Br adsorbed on clean Au(100), coverage 17.8 nm⁻², 1.34 nm² supercell / r²SCAN+rVV10 (remark: a rebuilt layer, which a real surface needn't reach; from a provisional projection) / mean ICOHP before the modification step for the back bonds to gold that remain intact, at a lifted surface gold atom bonded to 4 of the added bromine atoms -0.83 eV / average ICOHP of the intact back bonds to Au after modification, for a lifted surface Au atom bonded to 4 added Br -0.21 eV